At the r²SCAN+rVV10 level, the band of the bend of OH bonded to Hf and Si (one mode per cell) at the reacting site after the step O-HfCl3* + O → O-HfOCl2* + Cl (earlier: HfCl4 binds at O-H and loses Cl as HCl) on hydroxylated α-cristobalite SiO$_2$(101) (single silanols, 4.9 OH/nm²) (1.6 nm² cell) (remark: the product may have lower forms) shows a proportion of the band due to the named motion of 78 %.
According to DD-PBE0 on HSE06 geometries, a Ca atom occupying a Hf lattice site neighboring a Sn atom occupying a Hf lattice site (Ca$_{\mathrm{Hf}}$–Sn$_{\mathrm{Hf}}$) in monoclinic hafnium oxide (space group P2$_1$/c) (charge -1, spin 1/2, about C1 symmetry, nucleus: Hf with 7 O at 2.04 to 2.21 Å, 3.14 Å from the atom with the most spin) (remark: this charge is never the stable one; the isotropic part lacks core polarization) has a Hf-177 isotropic HFCC of -8.56 MHz and a ¹⁷⁷Hf anisotropic hyperfine parameter b (A∥ = a + 2b) of -0.42 MHz.